DFT results

F₄RbSb (P2₁/m) by HSE -> calculated band gap 5.71 eV
LuTe₂Tl (R-3m) by HSE -> calculated band gap 0.99 eV